With HSE06 ΔSCF on r²SCAN+rVV10 geometries, we obtain for an F atom (bonded to W, and to Hf of the surface; F-W 1.96 Å, F-surface Hf 2.36 Å) of intact adsorbed WF6 on bare monoclinic HfO2(001) (coverage 0.95 per nm²) (remark: its lab check passed, but had no case like this; the surface is metastable, as it has a lower form; at best metastable, as a reacted form is lower; a bond of the surface opens) an EB(F 1s) (adsorbate-free surface E_vac = 0, calibrated to one experimental line) of 691.73 eV.